Calculated properties

| Compound | Symmetry | System | Functional | Remark | E$_{rel}$ (reference: Imm2 ordering, 29% unlike pairs) [meV atom⁻¹] |
|---|---|---|---|---|---|
| orthorhombic As2 In7 P5 | Imm2 | Imm2 site ordering, fraction of unlike pairs = 43% | PBE+D3 | - | 0.065 |
| Sn2Si5Ge7 | Imm2 | Imm2 order with 43% unlike pairs | DFT (LDA) | doubtful: it includes the strain energy of another functional's geometry | 0.394 |
| orthorhombic Hg5 S2 Se2 Te1 | C222 | - | DFT-PBEsol | - | -0.092 |